DFT results

1T-PdSe2 (+1% uniaxial strain parallel to [1-100]) was studied in HSEsol, where its near-Fermi-level density of states (DOS, window half-width ≈ 0.2 eV) equals 0.286 states/eV per atom, its Fermi-surface average of v_F equals 5.748 10⁵ m/s, its energy relative to the unstrained structure equals 0.669 meV atom⁻¹ and its uniaxial stress (tension positive) equals 1.140 GPa.

Cr5Ru3 [Cmmm] was studied in PBEsol, where its cell volume per atom equals 12 Å³/atom.